{"formula": "Zr2NS", "sg": "P4/mmm", "xc": "GGA-PBE", "unit-cell edge length a [Å]": 3.489, "lattice parameter c [Å]": 4.941, "density ρ [g/cm^3]": 6.309, "mean NN distance [Å]": 2.467}